Simulation summary

We ran r²SCAN+rVV10 on atomic N adsorbed on bare monoclinic WO3(001) (coverage 0.92 per nm²) (remark: at best metastable, as a reacted form is lower in r2SCAN+rVV10) and found that its shortest bond length between an N atom of the adsorbate and an W atom of the surface is 1.98 Å and its shortest bond length between an N atom of the adsorbate and an O atom of the surface is 1.29 Å.